CdSiN$_{2}$ (#33)
functional: r2SCAN
computed non-polar reference's band gap: 1.10 eV

NaLaFeWO6 (P21)
functional: r2SCAN+U
computed non-polar reference's band gap: 1.86 eV

Sr2FeInO5 (Cmc21)
functional: r2SCAN+U
computed non-polar reference's band gap: 1.48 eV

MgCdTe$_{2}$ (#31)
functional: r2SCAN+rVV10
computed non-polar reference's band gap: 0.24 eV

SnO (#31)
functional: r2SCAN+rVV10
computed non-polar reference's band gap: 1.59 eV

Pb$_{5}$Zr$_{2}$Ti$_{3}$O$_{15}$ (#25)
functional: r2SCAN
computed non-polar reference's band gap: 1.99 eV

MgPdO3 (R3c)
functional: r2SCAN
computed non-polar reference's band gap: 0.47 eV

Sr2ZnZrS5 (Cmc21)
functional: r2SCAN
computed non-polar reference's band gap: 0.72 eV

wurtzite AlN
functional: r2SCAN
computed non-polar reference's band gap: 4.03 eV

SrTeO$_{3}$ (#5)
functional: r2SCAN
computed non-polar reference's band gap: 3.63 eV

Tb$_{3}$WO$_{6}$(BO$_{3}$) (#173)
functional: r2SCAN
remark: 4f levels left out
computed non-polar reference's band gap: 3.16 eV

Ca$_{2}$ZnHfS$_{5}$ (#36)
functional: r2SCAN
computed non-polar reference's band gap: 0.68 eV